First-principles data

| crystal | symmetry | system | functional | result |
|---|---|---|---|---|
| TiB2 | P6/mmm | added Sn atom, on a B site, having kicked out the B atom | r2SCAN | Bader charge of Sn -0.38 e; magnetic moment of Sn 0 μB; relaxation volume 28.9 Å³; shortest Sn-B distance 2.05 Å; shortest Sn-Ti distance 2.52 Å |
| RuTi | Pm-3m | Sn substituting for Ti | r2SCAN | Bader charge of Sn 0.34 e; magnetic moment of Sn 0 μB; relaxation volume 3.9 Å³; shortest Sn-Ru distance 2.71 Å; shortest Sn-Ti distance 3.06 Å |
| ZrSi2 | Cmcm | added Sn atom, on a Si site, having kicked out the Si atom | r2SCAN | Bader charge of Sn -0.30 e; magnetic moment of Sn 0 μB; relaxation volume 24.4 Å³; shortest Sn-Si distance 2.65 Å; shortest Sn-Zr distance 2.88 Å |
| NbB2 | P6/mmm | Sn migration by the vacancy mechanism, on Nb's site, paired with a vacancy of Nb | r2SCAN | Bader charge of Sn (in the lowest state) 1.32 e; magnetic moment of Sn (in the lowest state) 0 μB; relaxation volume (in the lowest state) 0.9 Å³; shortest Sn-B distance (in the lowest state) 2.35 Å; shortest Sn-Nb distance (in the lowest state) 2.99 Å |